Simulation summary

1. CMo2 in P-3m1, -0.75% biaxial strain in the (10-10) plane: r2SCAN (remark: without LO-TO splitting) highest zone-center phonon 612 cm-1